tetragonal LaNbO$_{4}$; r2SCAN meta-GGA; enthalpy of formation: -3.43 eV/atom
CsRbBr$_{4}$ (C2/m); GGA-PBEsol; enthalpy of formation: -1.38 eV/atom
Ca$_{2}$YZn$_{3}$ (P4/mmm); optB88-vdW; enthalpy of formation: -0.36 eV/atom
K$_{2}$SiAs$_{2}$ (Ibam); r2SCAN meta-GGA; enthalpy of formation: -0.59 eV/atom
AuInSn (F-43m); N12; enthalpy of formation: -0.14 eV/atom
Al$_{5}$PBi$_{2}$Sb$_{2}$ (R3m); r2SCAN meta-GGA; enthalpy of formation: -0.19 eV/atom
Ba2Zn2OSe2F2 (I4/mmm); GGA-PBEsol; enthalpy of formation: -2.16 eV/atom
Ta6MoW3 (Amm2); GGA-PBEsol; enthalpy of formation: -0.11 eV/atom